DFT results

Q: What does r2SCAN with spin–orbit coupling give for holes in ZnBeS<sub>2</sub> [Cm, No. 8]?
A: The highest power factor normalised by the relaxation time at 300 K is 11 ×10¹⁰ W/(m K² s), the highest power factor normalised by the relaxation time at 600 K is 34 ×10¹⁰ W/(m K² s) and the highest power factor normalised by the relaxation time at 900 K is 59 ×10¹⁰ W/(m K² s).

Task: estimate the r2SCAN with spin–orbit coupling result for electrons in MoAl3 [C2/m] (remark: The undoped crystal's own electrons and holes change the coefficient by 10 μV/K or more up to 10¹⁹ per cm³ at 300 K, up to 10²⁰ at 600 K and up to 10²⁰ at 900 K, and the second set's often at heavier doping and lower temperature too. Those values hang on the overlap, and on giving electrons and holes the same relaxation time. HSE06 gives these bands a gap of 0.09 eV).
Answer: highest power factor normalised by the relaxation time at 300 K 10 ×10¹⁰ W/(m K² s), highest power factor normalised by the relaxation time at 600 K 28 ×10¹⁰ W/(m K² s) and highest power factor normalised by the relaxation time at 900 K 43 ×10¹⁰ W/(m K² s)